Computed values

AlGaP₂ [P3m1], +1% [0001] uniaxial strain by GFN1-xTB (tight binding) -> volume 22 Å³/atom
WSnO₅ [I4mm], 9 GPa by DFT-PBE -> volume 18 Å³/atom
Li3Ga [Fm-3m] by DFT (LDA) -> volume 15 Å³/atom
Zr4Al3C6 [P63/mmc], -1% uniaxial strain along [11-20] by PET-OMat-S (machine-learned potential) -> volume 12 Å³/atom